| Compound | Space group | Method | Bare plasma frequency ω_pl [eV] | rms electron group velocity at E_F [×10⁵ m/s] | ρ_0λ product [×10⁻¹⁶ Ω m²] | Smallest principal plasma frequency [eV] | Largest principal value of ω_p [eV] | Electrical resistivity times electron mean free path (ρ·λ) for transport along the best axis [×10⁻¹⁶ Ω m²] |
|---|---|---|---|---|---|---|---|---|
| La5RuZn2 | Pbam | r²SCAN | 2.08 | 2.25 | 27.3 | 1.74 | 2.59 | 18.1 |
| W-Ru-Al compound WRu₆Al₅ | Cmmm, orthorhombic | r²SCAN | 4.52 | 4.34 | 12.6 | 4.25 | 4.67 | 12.0 |
| Pr-Pt compound Pr₇Pt₃ | P6₃mc, hexagonal | r²SCAN | 1.77 | 1.93 | 32.4 | 1.67 | 1.96 | 26.0 |
| barium silver selenide (BaAg₈Se₆) | R3̄, rhombohedral | r2SCAN+rVV10 | 2.03 | 2.26 | 29.9 | 0.89 | 2.41 | 21.8 |